Zr3VIn2C2 (P3m1) was studied in r2SCAN, where its E_form equals -0.71 eV atom⁻¹.
Within HSE06, CaAu5Ga2 (Immm) (remark: doubtful: it includes the strain energy of another functional's geometry) is found to have an E_form of -0.36 eV atom⁻¹.